DFT results

formula & space group & system & method & result \\
\hline
Fe1 Pd1 Pt4(110) surface & P4/mmm, no. 123 & thickness t = 7.7 Å & HSE & density of states within about 0.2 eV of the Fermi level 0.393 states/eV per atom; spin polarisation near the Fermi level -17.96 %; largest spin moment on one atom 3.737 μB \\
B1 C1 Pd1 Y1(100) surface & P4/nmm, no. 129 & thickness t = 7.4 Å & GGA-PBEsol & density of states within about 0.2 eV of the Fermi level 0.249 states/eV per atom \\
Al1 Ga2 Ni2(11-20) surface & P-3m1, no. 164 & thickness t = 4.0 Å & HSE & density of states within about 0.2 eV of the Fermi level 0.464 states/eV per atom \\
Al2 Cr1 Mn1(110) surface & P4mm, no. 99 & thickness t = 6.1 Å & GGA-PBEsol & density of states within about 0.2 eV of the Fermi level 0.367 states/eV per atom \\
In1 Sb2 Zn2(11-20) surface & P-3m1, no. 164 & thickness t = 4.3 Å & HSEsol+SOC & density of states within about 0.2 eV of the Fermi level 0.314 states/eV per atom \\
C1 Si7(100) surface & C2/m, no. 12 & thickness t = 11.2 Å & GGA-PBEsol & density of states within about 0.2 eV of the Fermi level 0.334 states/eV per atom \\
Ni1 Ti2(101) surface & I4/mcm, no. 140 & thickness t = 13.2 Å & GGA-PBEsol & density of states within about 0.2 eV of the Fermi level 1.467 states/eV per atom \\
Co3 Ni4 Pt2 & - & slab cut parallel to the (100) plane, thickness ≈ 11 Å, indices referred to the ordered cell, Ru substituted for the outermost Ni & GGA-PBEsol & density of states within about 0.2 eV of the Fermi level 1.254 states/eV per atom; spin polarisation near the Fermi level -49.52 %; largest spin moment on one atom 1.980 μB \\